Computed values

compound & symmetry & system & functional & computed maximum bandgap in the neighbourhood of the Fermi energy [eV] & computed HOMO-LUMO gap [eV] \\
\hline
Hf3ZrO8 & I-42m & neutral Hf vacancy (site 2 of 2), 48-atom cell & r2SCAN & 3.396 & 0.949 \\
NaLuS2 & R-3m & - & PBE & 2.315 & 2.315 \\